Within HSE06, Ba4PBiO in #107 is found to have an average electron effective mass of 0.26 m_e.